{"formula": "IGZO", "case": "neutral oxygen-site vacancy (VO) (on the site with bonds of Ga 1.89, Ga 1.89, Zn 2.00, Zn 2.34 Å), ordered crystalline, net charge 0", "xc": "HSE06", "remark": "this method missed its lab check", "formation energy with respect to 1/2 O₂ in the gas phase [eV]": 4.48}
{"formula": "strontium fluoride", "case": "fluorine Frenkel pair, fluorite-type", "xc": "RPA+ on HSE06's orbitals", "formation energy in the dilute limit (unbound, fully charged defects) [eV]": 2.36}